Computed values

formula	space group	case	method	remark	result	experimental value
C40 tantalum disilicide	P6_422	point defect Sb_Ta, doped with 11.1% antimony	DFT-r2SCAN	-	near-Fermi-level density of states (DOS, window half-width ≈ 0.4 eV) 0.291 states/eV per atom	-
PtCu4(110) surface	I4/mmm	7.7-Å-thick slab	DFT-HSE06	-	near-Fermi-level density of states (DOS, window half-width ≈ 0.2 eV) 0.284 states/eV per atom	-
Ce4Te3SeF4	I4mm	-	SevenNet-0 (machine-learned potential)	-	mean atomic volume 22.6 Å^3/atom	-
ordered InP0.2As0.4Sb0.4	I-4m2	-	DFT (LDA)	doubtful: it includes the strain energy of another functional's geometry	E_f -0.14 eV per atom	-
Zr7C3N4	Cm	point defect As_N (site 2 of 4), substituted fraction x = 1/12	r2SCAN+rVV10	-	near-Fermi-level density of states (DOS, window half-width ≈ 0.4 eV) 0.246 states/eV per atom	-
magnesium oxide (MgO)	P6_3mc	(10-10)-oriented surface, 11.3-Å-thick slab	HSE03	doubtful: it includes the strain energy of another functional's geometry	specific surface energy 1.57 J/m^2	MgO (Fm-3m): mean surface energy 1 J/m² (298 K, in vacuum)
HgZnS2	Pna21	(010) surface, 15.9 Å film	LDA+U	doubtful: it includes the strain energy of another functional's geometry	specific surface energy 0.43 J/m^2	-
Y4Ge7	P2_1	point defect Sb_Ge (site 2 of 7), substituted fraction x = 1/28	BEEF-vdW	doubtful: it includes the strain energy of another functional's geometry	substitution energy 0.34 eV	-
NbIr2Cu	I4/mmm	point defect Fe_Cu, doped with 20% iron	DFT-PBEsol	-	near-Fermi-level density of states (DOS, window half-width ≈ 0.4 eV) 0.695 states/eV per atom; degree of spin polarisation around EF -7.06 %; total spin magnetic moment of the cell 2.655 μB; maximum site-projected spin moment 2.409 μB	-
Rb3K2CuP2	R-3m	-	optB88-vdW	doubtful	mh* (harmonic average over directions) 1.832 m₀	-
ordered Hf0.25Zr0.25Ti0.5N(110) surface	P4mm	8.8-Å-thick slab	DFT-r2SCAN	-	work function Φ 2.19 eV	-
Na2TiNi2S4	C2/m	-	optB88-vdW	-	near-Fermi-level density of states (DOS, window half-width ≈ 0.2 eV) 0.642 states/eV per atom	-